First-principles data

Within r²SCAN+rVV10, SrSn₄Se₈ (R3̄m) is found to have a phonon contribution to the Helmholtz free energy (T = 50 K) of 21 meV/atom, a phonon contribution to the Helmholtz free energy (T = 100 K) of 14 meV/atom, a phonon contribution to the Helmholtz free energy (T = 200 K) of -13 meV/atom, a phonon contribution to the Helmholtz free energy (T = 298 K) of -51 meV/atom, a phonon contribution to the Helmholtz free energy (T = 600 K) of -213 meV/atom and a phonon contribution to the Helmholtz free energy (T = 1000 K) of -488 meV/atom.